Simulation summary

Compound, Case, Functional, Remark, Result
baddeleyite-type HfO2, "point defect Ir_i, net magnetization 1 μB (q = 0), 0 μB (q = -1), metastable geometry for q = -1", r2SCAN + one-dimensional multiphonon theory with HSE06 coupling, "one charge is never the lowest (negative U); from an extrapolated curve; near or past the s-wave limit, so it only shows fast capture; such values missed their lab check badly, and real capture can be far faster", "direct multiphonon electron capture cross-section at 300 K, charge state 0 8.2e-14 cm²"
GaN, "Li_Ga-H_i, total magnetic moment 1 μB for q = 0 and 0 μB for q = -1", r2SCAN + one-dimensional multiphonon theory with HSE06 coupling, "from an extrapolated curve; near or past the s-wave limit, so it only shows fast capture; such values missed their lab check badly, and real capture can be far faster", "direct nonradiative multiphonon hole capture cross section at T = 300 K, initial charge state -1 2.6e-13 cm²"